Computed values

compound & space group & case & method & remark & result \\
\hline
Ni3Al & Pm-3m & interstitial C, most stable site, C next to 6 Ni, C taken from CH4 with release of H2 & RPBE on rescaled r²SCAN geometries & not checked against measurements; run without spin, though r2SCAN would give the crystal moments & energy of solution ΔE_sol (ZPE not included) 1.06 eV; heat of solution with the ZPE correction calculated in r2SCAN 0.54 eV \\
amorphous-phase HfO2 & - & one He atom, at one cell's lowest site, centred 2.57 Å from the nearest atom of the undisturbed glass, closest contact He to O 2.60 Å & rev-vdW-DF2 on r²SCAN+rVV10 geometries & not checked against measurements; a learned potential made the glass & ΔE_sol (free gas → dissolved state, negative if exothermic) 0.11 eV \\
Ta2N & #162 & cobalt-on-tantalum substitution (Co(Ta)), rich limits set by the pure elements or spontaneous vacancies, ignoring other compounds & r2SCAN & not checked against measurements & dissolution energy of Co from bulk Co (Ta-rich) 2.32 eV; dissolution energy of Co from bulk Co (N-rich) 0.78 eV \\
Cu-atom interstitial in amorphous SiCN:H film material with hydrogen concentration of 39 at.% & - & charge +2, Fermi level at mid-gap, mean over cells' lowest sites & DD-PBE0 on r²SCAN geometries & not checked against measurements; the glass is a bond-switching model; an electronic state is unsure; the glass settled further in some cells & solution energy referenced to the isolated Cu atom 1.26 eV \\
amorphous Sc2O3 with one added Al atom & - & charge +3, Fermi level at mid-gap, mean over cells' lowest sites & HSE06 on r²SCAN geometries & not checked against measurements; a learned potential made the glass; the glass settled further in some cells & solution energy referenced to the isolated Al atom -8.05 eV \\
VN & P-6m2 & Al on V's site & RPBE on r²SCAN geometries & not checked against measurements; a structure wasn't relaxed in its final electronic state & E_sol(Al), μ_Al = E_bulk(Al), μ_V = E_bulk(V) 2.29 eV \\
HfN & #225 & zinc-on-nitrogen substitution (Zn(N)), rich limits set by the pure elements or spontaneous vacancies, ignoring other compounds & RPBE on r²SCAN geometries & not checked against measurements & dissolution energy of Zn from bulk Zn (Hf-rich) 3.58 eV; dissolution energy of Zn from bulk Zn (N-rich) 4.35 eV \\
an extra Ni atom in organosilicate glass (SiCOH) with two methyl groups to three Si & - & charge 0, mean over cells' lowest sites & DD-PBE0 on r²SCAN geometries & not checked against measurements; the glass is a bond-switching model & solution energy referenced to the isolated Ni atom 0.37 eV \\
MoSi2 & I4/mmm & Ge on Si's site, rich limits set by the pure elements or spontaneous vacancies, ignoring other compounds & RPBE on r²SCAN geometries & not checked against measurements; may not be converged with the cell's size & dissolution energy of Ge from bulk Ge (Mo-rich) 0.01 eV; dissolution energy of Ge from bulk Ge (Si-rich) 0.70 eV \\
interstitial Ir solute atom in organically modified silicate glass (SiCOH) with two methyl groups to every three Si & - & charge -1, Fermi level at mid-gap, mean over cells' lowest sites & DD-PBE0 on r²SCAN geometries & not checked against measurements; the glass is a bond-switching model & solution energy referenced to the isolated Ir atom -0.58 eV \\
TiC & #225 & cobalt-on-carbon substitution (Co(C)), rich limits set by the pure elements or spontaneous vacancies, ignoring other compounds & optB86b-vdW on r²SCAN geometries & not checked against measurements & dissolution energy of Co from bulk Co (Ti-rich) 3.11 eV; dissolution energy of Co from bulk Co (C-rich) 3.97 eV \\
ZrN & #225 & chlorine trapped by the nitrogen vacancy, Cl next to 6 Zr and 12 N, including the vacancy's formation, Cl taken from HCl with release of H2, removed N referred to the pure element & PBEsol on rescaled r²SCAN geometries & not checked against measurements & energy of solution ΔE_sol (ZPE not included) 5.03 eV; heat of solution with the ZPE correction calculated in r2SCAN 5.04 eV \\